| crystal | space group | case | method | calculated band-gap energy [eV] |
|---|---|---|---|---|
| IrCdNaH<sub>6</sub> | No. 216 | in the NaMgIrH<sub>6</sub> lattice | hybrid DFT (HSE06) | 4.6 |